Within HSE06, an interstitial ruthenium atom (Ru_i) in monoclinic As2Se3 [P2_1/c] (remark: a lower state may be missing; a further charge may be stable; this method missed its lab check) is found to have a highest stable charge of 2 e and a lowest stable charge of -2 e.
An iodine-for-sulfur substitution (IS) in 2H-MoS2 was studied in DD-RSH-CAM (remark: this method missed its lab check), where its highest stable charge equals 1 e and its lowest stable charge equals -1 e.